Simulation summary

When trigonal Al2WSiON4 [P3m1] (temperature: 300) is calculated with Boltzmann equation in r2SCAN+rVV10, the mean lattice thermal conductivity at 300 K by the Boltzmann equation in r2SCAN is 144.33 W/(m K), the lattice thermal conductivity in its worst direction at 300 K by the Boltzmann equation in r2SCAN is 5.95 W/(m K), the ratio of the best direction's lattice thermal conductivity to the worst's at 300 K by the Boltzmann equation in r2SCAN is 35.91, the mean width of the phonons, as a share of their frequency, at 300 K by the Boltzmann equation in r2SCAN is 0.21 % and the share of the lattice thermal conductivity that is tunnelling between modes at 300 K by the Boltzmann equation in r2SCAN is 0.05 %.

When trigonal AsSe2 [P-3m1] is calculated with r2SCAN, from the optical spectrum, the plasma energy of the free electrons is 4.40 eV.

We ran r2SCAN+rVV10 on the (100) surface of Ag3TaS4 [Pnma] and found that its ionization potential is 6.02 eV.

We ran r2SCAN+U on CuO [Pm-3m] and found that its density is 6.66 g/cm³, its energy above competing phases is 413 meV/atom and its states at Fermi level is 0.09 per eV per atom. In the lab, CuO (monoclinic, C2/c) shows a density of 6.45 g/cm³ (293 K).

We ran vdW-DF3-opt2 on trigonal Ti2Nb2C3Cl2 [P-3m1] and found that its net moment is 0.00 μB per atom.

We ran r2SCAN on trigonal HfTiBe2Si2 [P-3m1] and found that its net moment is 0.00 μB per atom.

We ran r2SCAN on Hf2BTe MAX phase and found that its density is 11.00 g/cm³, its energy above competing phases is -27 meV/atom, its cohesive energy is 6.16 eV/atom and its states at Fermi level is 0.47 per eV per atom.

When monoclinic MnV5O12 [Pm] is calculated with r2SCAN+U (remark: without LO-TO splitting), the top optical phonon is 825 cm⁻¹.

When CuHg2AlTe4 [I-42m] (temperature: 600, bands: hse06, carriers: holes, doping: 19) is calculated with strained cells' levels (r2SCAN, without spin-orbit coupling), the holes' deformation potential is 2.3 eV.

We ran r2SCAN+rVV10 on rhombohedral Bi4CuRh4SnIr3Te3Se8 [R3] and found that its volume is 20.8 Å³ per atom.

We ran r2SCAN on rhombohedral CaTb3Sc4Te8 [R-3m] and found that its width of the hyperbolic range of photon energy is 0.00 eV, its chroma C* is 33, its lightness L* is 43, its redness a* is 31, its yellowness b* is -13 and its least plasma energy over polarisations is 4.09 eV.

We ran anisotropic Eliashberg theory in r2SCAN on rhombohedral Nb3As2Te2 [R3m] and found that its superconducting temperature by anisotropic Eliashberg theory in r2SCAN is 3.1 K.

We ran r2SCAN+U on orthorhombic Cu2Ta4O11 [C2221] and found that its share of the heat-carrying phonons' scattering that is by four-phonon collisions at 300 K by the Boltzmann equation in r2SCAN+U is 18.0 %.

We ran r2SCAN on LiAl [Pmma] and found that its energy of formation is -0.14 eV per atom. When LiAl (Fd-3m) is measured, the formation enthalpy is -48.1 kJ/mol, or -0.249 eV/atom (298 K).

We ran r2SCAN on tetragonal ordered AuHg0.75Zn0.25 [P4/mmm] and found that its energy of formation is 0.01 eV per atom.

We ran r2SCAN+rVV10 on orthorhombic (ClF2)(PF6) [Pcca] and found that its net moment is 0.00 μB per atom.